| Formula | Case | Functional | Remark | Core-level Ir 4f7/2 binding energy (from the Fermi level, calibrated to one measured line) [eV] | Core-level Ir 4f7/2 binding-energy shift (relative to the substrate's own line) [eV] |
|---|---|---|---|---|---|
| bare (111)-oriented iridium surface | surface Ir atom (bonded to H and 9 Ir, and to Si of the adsorbate; 0.1 Å above the adsorbate-free surface's top heavy atom; one of 2 alike) beside reacted SiH2(NMe2)2 (split into C4H12N2Si (on Ir) and 2 × H (on Ir)), coverage = 0.98/nm2 | RPBE ΔSCF on r2SCAN+rVV10 geometries | its lab check passed, but had no case like this; other products may be lower | 60.50 | -0.30 |